CoNi2Al3 (#164), tin substituting for aluminum (next to 2 Co and 6 Ni), 1-in-18 replacement
functional: r2SCAN+rVV10
DOS within ~0.4 eV of E_F: 0.563 states/eV per atom

In2Hf2O7(010) (#12), film 13.5 angstroms in thickness
functional: HSE06@PBE
calculated direct gap E_g,dir: 4.424 eV

anhydrite (CaSO4) (Cmcm), (001) surface, 10.5 Å film
functional: r2SCAN
ionization energy: 7.46 eV

YCo2Ge2(100) (#139), film 5.9 angstroms in thickness
functional: PBEsol
DOS within ~0.2 eV of E_F: 0.916 states/eV per atom

InTeI (P21/c), sheet, 1 layer
functional: revPBE+D3(BJ)
EA: 4.34 eV

RuNiGe2 (#4)
functional: PBEsol
a-axis lattice constant: 4.698 Å
cell length b: 4.759 Å
cell length c: 4.739 Å
mass density: 9.560 g/cm³
average nearest-neighbor distance: 2.422 Å
β (conventional cell): 90.10 deg

Hf2Zr2C3N (#166), neutral hafnium-on-zirconium antisite, supercell size: 32 atoms
functional: PBEsol
mean outward NN displacement Δr around the defect: -0.016 Å
largest displacement magnitude among host-lattice atoms: 0.021 Å

SnSe2, atomically thin sheet, biaxial strain ε_∥ = +1.5%
functional: HSE06
ionization energy: 6.64 eV